Simulation summary

According to transition-state theory on ωB97M-V//r²SCAN+rVV10, the reaction O-H* + HfCl4 → O-HfCl3* + HCl at a full inhibitor layer of 1,2,4-triazole (bound by triazole + OH* → C2H2N3* + H2O; 4.2 per nm²) on amorphous HfO₂ film surface with an areal OH density of 6.7/nm² (1.19 nm² periodic slab, gas held at 10 Pa) (remark: not checked against measurements; from a constrained structure, not a true saddle; one patch of a glass that a learned potential made; with estimated vibrations) has a log10(net TOF / s⁻¹) at 150 °C, without competing reactions of -20.5, a log10(net TOF / s⁻¹) at 250 °C, without competing reactions of -14.3 and a log10(net TOF / s⁻¹) at 350 °C, without competing reactions of -11.7.